Crystal, Space group, Case, Theory, Workfunction [eV], measured
SiS2, -, "Ga substituting for Si in a sheet, 11.1% Ga", DFT (PBEsol), 6.21, -
4H-Ag, -, "(11-20) slab, 4.3 Å thick", r2SCAN+D3(BJ), 4.26, Ag (Fm-3m): work function 4.74 eV
Cr4Ru, I4/m, "(1 0 0) slab, 9.6 Å thick", DFT (PBEsol), 4.38, -
TiCoGe, P6_3mc, "(10-10) slab, 13.7 Å thick", hybrid DFT (HSE06), 4.72, -
Ti2GaN, R3m, "(11-20) slab, 5.9 Å thick", DFT (r2SCAN), 3.28, -
Ta2W3Mo2, -, "film with its surfaces parallel to the (10-11) planes, thickness t ≈ 11 Å (ordered-cell indices)", vdW-DF3-opt1, 4.10, -
TaNbSi, Fmmm, "(1 1 0) slab, 8.8 Å thick", hybrid DFT (HSE06), 3.92, -
CoPt5, P-62m, "(10-10) slab, 12.3 Å thick", DFT (r2SCAN), 5.21, -
Rh2AsSb, P21/c, "(001) surface, 5.8 Å film", hybrid DFT (HSE06), 4.85, -
BaSr8Ca4, -, "film with its surfaces parallel to the (100) planes, thickness ≈ 7 Å, indices referred to the ordered cell, Eu substituted for the outermost Ca", HISS, 2.57, -
MgLaCu2Ga2, P-3m1, "(11-20) slab, 8.5 Å thick", HISS, 3.85, -
Ba2Rh2Zn, R-3m, "(11-20) slab, 6.7 Å thick", DFT (PBEsol), 2.68, -